Within r2SCAN+rVV10, triclinic Hg$_2$SnF$_6$ [P$\bar{1}$] is found to have a formation energy of -2.15 eV per atom.

Within r2SCAN+U+rVV10, triclinic Cu(NO$_3$)$_2$ [P$\bar{1}$] is found to have a formation energy of -0.45 eV per atom. Measurements on Cu(NO3)2 (phase not stated) find a formation enthalpy of -303 kJ/mol (298 K).

Within r2SCAN, tetragonal TiNi$_5$Si [P4/mmm] is found to have a formation energy of -0.43 eV per atom.

Within r2SCAN, Ti3ZnN [P63/mmc] is found to have a formation energy of -0.91 eV per atom.